DFT results

Compound	Symmetry	Case	Theory	Result
GaZnCuIr	I-4m2, #119	(100) surface, 5.7 Å thick film	r2SCAN	mean distance to the closest neighbouring atom 2.548 Å; z_max − z_min of the slab's atomic positions 4.123 Å; shortest interatomic distance 2.451 Å
HfMgAs2	R3m, #160	(11-20) surface, 7.6 Å thick film	r2SCAN	mean distance to the closest neighbouring atom 2.600 Å; z_max − z_min of the slab's atomic positions 6.242 Å; shortest interatomic distance 2.549 Å
Cd5Se2Te3	Imm2, #44	(100) surface, 4.5 Å thick film	HSE06	mean distance to the closest neighbouring atom 2.641 Å; z_max − z_min of the slab's atomic positions 3.321 Å; shortest interatomic distance 2.578 Å
orthorhombic dicobalt silicide	-	(110) surface, 4.4 Å thick film	r2SCAN	mean distance to the closest neighbouring atom 2.254 Å; z_max − z_min of the slab's atomic positions 3.786 Å; shortest interatomic distance 2.190 Å
V3Ti	P4/nmm, #129	(001) surface, 12.5 Å thick film	r2SCAN	mean distance to the closest neighbouring atom 2.589 Å; z_max − z_min of the slab's atomic positions 10.40 Å; shortest interatomic distance 2.571 Å
TiWNb2O8	Cmmm, #65	(010) surface, 6.9 Å thick film	r2SCAN	mean distance to the closest neighbouring atom 1.914 Å; z_max − z_min of the slab's atomic positions 6.559 Å; shortest interatomic distance 1.835 Å
SnNi2Ti	Fm-3m, #225	(110) surface, 4.3 Å thick film	r2SCAN	mean distance to the closest neighbouring atom 2.459 Å; z_max − z_min of the slab's atomic positions 2.684 Å; shortest interatomic distance 2.406 Å
Sn5Pt2	-	film with its surfaces parallel to the (10-11) planes, roughly 8 Å in thickness, outermost Sn sites occupied by Ge	PBEsol	mean distance to the closest neighbouring atom 2.713 Å; thickness between the outermost atoms 6.141 Å; nearest-neighbour distance from a substitution site to the rest of the slab 2.683 Å
Cs2CuBrCl6	I4/mmm	(100) surface, 7.5 Å film	r2SCAN	mean distance to the closest neighbouring atom 2.535 Å; z_max − z_min of the slab's atomic positions 6.719 Å; shortest interatomic distance 2.184 Å
Li2PbO3 (lithium metaplumbate)	-	film with its surfaces parallel to the (010) planes, roughly 14 Å in thickness, outermost Pb sites occupied by Cr	PBEsol	mean distance to the closest neighbouring atom 1.925 Å; thickness between the outermost atoms 14.59 Å; nearest-neighbour distance from a substitution site to the rest of the slab 1.597 Å
AgAuMg2	-	film with its surfaces parallel to the (110) planes, roughly 9 Å in thickness, outermost Ag sites occupied by Cd	PBEsol	mean distance to the closest neighbouring atom 2.788 Å; thickness between the outermost atoms 7.564 Å; nearest-neighbour distance from a substitution site to the rest of the slab 2.879 Å
Ga3In3SSe5	Cm, #8	isolated sheet, N = 2 layers	HSE06+D3	mean distance to the closest neighbouring atom 2.487 Å; thickness between the outermost atoms 13.90 Å; mean layer spacing 8.479 Å